| compound | system | method | remark | cation interlayer relaxation Δd_7,8 vs. bulk (counted from the P+ surface) [%] |
|---|---|---|---|---|
| a free-standing (011) film of 8 cation layers cut from polar orthorhombic (Pca21) HfO2 | polar axis c, with 1 × (O replaced by 2 Cl) on each face per 37 Å² cell | r2SCAN+rVV10 | not checked against measurements; it may have no barrier to the lower form; only metastable | -16.5 |
| a free-standing (101) film of 8 cation layers cut from polar orthorhombic (Pca21) Hf0.5Zr0.5O2 | polar axis c, Hf and Zr in alternate planes, 1×2 cell, with 3 × (OH⁻ added on the positive face and H⁺ added on the negative face) per 74 Å² cell | r2SCAN+rVV10 | not checked against measurements | -7.4 |